{"compound": "amorphous-phase InGaZnO4", "system": "interstitial H (charge 0; as H on metal; nearest metals Zn at 1.8 Å, Zn at 2.7 Å, Ga at 3.0 Å, Ga at 3.3 Å and Ga at 3.3 Å)", "method": "HSE06 on r2SCAN geometries", "remark": "not checked against measurements; a learned potential made the glass; this form is never the stable one in HSE06", "root-mean-square width of the entire electron spin resonance spectrum arising from indium, gallium and hydrogen hyperfine interactions [mT]": 21.0, "residual In, Ga and H hyperfine-induced ESR width without the dominant nucleus (SD of the full spectrum about its centre) [mT]": 1.2, "normalized participation ratio of the spin density (~170-atom cell)": 0.022}